Calculated properties

With transition-state theory on RPBE with r2SCAN+rVV10's prefactor, we obtain for a single Al adatom on the Nb(110) surface (remark: the same calculation in r2SCAN+rVV10 missed its lab check on barriers) a single-path hopping rate in the most favorable direction at 25 °C of 9.2e+07 s⁻¹, a single-path hopping rate in the most favorable direction at 100 °C of 7.7e+08 s⁻¹, a single-path hopping rate in the most favorable direction at 250 °C of 8.8e+09 s⁻¹ and a single-path hopping rate in the most favorable direction at 400 °C of 3.4e+10 s⁻¹. With rev-vdW-DF2, we obtain for an ordered monolayer of the carboxylic acid C9H18O2 (R-COOH → RCOO* + H*, R = octyl, H* on a surface anion) on clean (10-10) facet of GaN (2-molecule cell, 2.43 molecules/nm²) a N_gauche in the tails of 0 per cell, an average number of molecule–surface bonds of 2 per molecule and an average distance from the adsorbate's O to the surface Ga atoms it is bonded to of 1.99 Å. With TASK, we obtain for O-site N near the a-Al2O3/a-InGaZnO4 interface (at a depth of 2.5 Å in amorphous InGaZnO4 from interface 1) (remark: one site in one model; a metastable level in HSE06; the glass itself may hold the carrier; the same calculation in HSE06 missed its lab check) an ε(0/-1) − E_VBM, a-InGaZnO4 of 0.75 eV. Calculations on the aqueous cleavage of the In-O bond of In(OH)2(H2O)-OSn(OH)3 (a cluster model of an oxide of In, Ga, Zn or Sn, such as IGZO or ITO) by acid hydrolysis with H3O⁺ (1 M etchant, +3 explicit H2O, hydrolytic cleavage) with ωB97M-V/SMD//B3LYP-D4 (remark: this method missed its lab check; includes the metal's uptake of water; the metal may hold too few waters; forms with a further bridge, which can be much lower, were left out) yield a Gibbs free energy of the product complex relative to the separated reactants at 25 °C of -95.7 kJ mol⁻¹. With harmonic transition-state theory on rev-vdW-DF2, we obtain for the reaction AlH2(dmap)* → AlH2* + dmap* on Al/Cu-terminated θ-CuAl2(101) (dmap: 1-dimethylamino-2-propoxide) (remark: this method missed its lab check on barriers; a bond is so stretched that an adsorbate may be little more than its pieces; the barrier may be far too high, as the path may not begin at the reactant's lowest pose; DFT didn't follow the whole path) a base-10 logarithm of the forward reaction rate constant in s⁻¹ at 200 °C of 2.6, a base-10 logarithm of the forward reaction rate constant in s⁻¹ at 300 °C of 4.5 and a base-10 logarithm of the forward reaction rate constant in s⁻¹ at 400 °C of 5.7. Calculations on the reaction TiCl4 → TiCl3* + Cl* (dissociative adsorption) on unpassivated a-InGaZnO4 surface (1.16 nm² supercell) with r2SCAN+rVV10 (remark: one patch of a glass that a learned potential made; charges from the smooth valence density) yield a Bader atomic charge on the reacting Ga centre at the saddle point of 1.86 e, a Bader atomic charge on the reacting O centre at the saddle point of -1.20 e, a Bader atomic charge on the reacting Ti centre at the saddle point of 2.17 e and a Bader atomic charge on the reacting Cl centre at the saddle point of -0.63 e. Calculations on the band of the Hf-Cl stretch of Cl bonded to Hf (mixed with the motion of the slab's own bonds; the lower in wavenumber of 2 such; 2 modes per cell) at the reacting site after the step HfCl4 → HfCl3* + Cl* on bare Si(100), with buckled dimers (p(2×2)) (1.2 nm² cell) with r2SCAN+rVV10 (remark: the product may have lower forms; less sure, as it couples to atoms that were held) yield a weight of the assigned motion in the band of 55 %. With DFT (r2SCAN), we obtain for aluminum nitride (space group F-43m, #216) (tensile loading in the [100] direction, uniaxial stress state) a true tensile stress at 15% strain of 41.3 GPa, a true tensile stress at 17.5% strain of 49.1 GPa and a true tensile stress at 20% strain of 56.7 GPa. Calculations on the reaction H2O → OH* + H* (dissociative adsorption) on clean rutile TiO2(110) (1.15 nm² surface cell) with r2SCAN+rVV10 (remark: sensitive to the slab's thickness) yield a transition-state interatomic distance of the H–O bond made in the reaction of 1.21 Å, a transition-state interatomic distance of the O–Ti bond made in the reaction of 2.01 Å, a TS bond length of the H–O bond that is cleaved of 1.23 Å and a lower bound on the imaginary mode frequency at the first-order saddle point of 815 cm-1. Calculations on interstitial Ir in amorphous SiBCN containing 8% H (charge state q = -1, electron chemical potential at midgap, average over the cells' most stable sites) with HSE06 on r2SCAN geometries (remark: not checked against measurements; the glass is a bond-switching model; the guest binds to a flaw of the glass in some cells; the glass settled further in some cells) yield a solution energy relative to an isolated Ir atom of -6.80 eV. With HSE06 on r2SCAN geometries, we obtain for an O atom (bonded to 2 Ga and 1 Zn; 3.23 Å from the defect) at interstitial H (charge +1; as a hydroxyl; nearest metals Zn at 2.4 Å, Ga at 2.5 Å, Ga at 2.8 Å, Ga at 2.8 Å and Ga at 2.9 Å) in a-Ga-Zn-O (cation ratio Ga:Zn = 2:1) (remark: such values missed their lab check; a learned potential made the glass; includes a lasting rearrangement of the glass) a C_Q(¹⁷O) of 5.20 MHz. With rev-vdW-DF2, we obtain for SiH2I2 coadsorbed with a pre-existing N(CH3)2 adlayer (3.7 per nm²) on Si-terminated C54-TiSi2(111) (surface cell area 1.36 nm²) (remark: it may split as it lands) an I–Si bond length in the adsorbate of 2.46 Å and a Si–H bond length in the adsorbate of 1.49 Å. Calculations on *OCFO → *CFO + *O over Cu(111) with harmonic transition-state theory on optB88-vdW//rev-vdW-DF2 (remark: the same calculation in rev-vdW-DF2 missed its lab check on barriers) yield a base-10 logarithm of the forward reaction rate constant in s⁻¹ at 200 °C of -7.8, a base-10 logarithm of the forward reaction rate constant in s⁻¹ at 300 °C of -4.2, a base-10 logarithm of the forward reaction rate constant in s⁻¹ at 400 °C of -1.8 and a log10 of the reverse rate coefficient in s⁻¹ per surface site at 300 °C, for unit coverages of the reacting species of 6.6. With G0W0@ωB97X-D3(BJ)//ωB97X-D3(BJ), we obtain for gaseous ZrCl3(acac) (name: (acetylacetonato)trichlorozirconium) (remark: not checked against measurements) an IE of occupied level 1, numbered from the top with degenerate levels merged of 10.0 eV, an IE of occupied level 2, numbered from the top with degenerate levels merged of 10.8 eV, an IE of occupied level 3, numbered from the top with degenerate levels merged of 10.9 eV, an IE of occupied level 4, numbered from the top with degenerate levels merged of 10.9 eV, an IE of occupied level 5, numbered from the top with degenerate levels merged of 11.4 eV and an IE of occupied level 6, numbered from the top with degenerate levels merged of 11.6 eV. With RPBE//rev-vdW-DF2, we obtain for the reaction AlH(CH3)2Cl* → AlH(CH3)Cl* + CH3* on Al/Ru-terminated RuAl(110) (remark: this method puts whole depositions too far uphill) a ΔE of reaction with adsorbates at infinite separation of -0.81 eV. With ωB97M-V//r2SCAN+rVV10, we obtain for the reaction O-H* + O-SiH(NMe2)2* → (O)2SiH(NMe2)* + HNMe2 (later ligand exchange; following O-H* + SiH(NMe2)3 → O-SiH(NMe2)2* + HNMe2; the grafted Si is bonded to one O of the surface) on hydroxylated α-Al2O3(0001) with 15.3 bridging OH/nm² (1.37 nm² surface cell) (remark: not checked against measurements) an energy of reaction to the separated products, best of the sites examined of 0.20 eV.